Computed values

* tetragonal Cu4LaBa3 [P4/mmm]: PET-OMat-S (machine-learned potential) lowest optical phonon at the zone centre (negative if imaginary) 21.80 cm⁻¹
* Al2TeSe [P63mc]: PET-MAD-S 1.6+D3(BJ) (machine-learned potential) lowest optical phonon at the zone centre (negative if imaginary) 19.54 cm⁻¹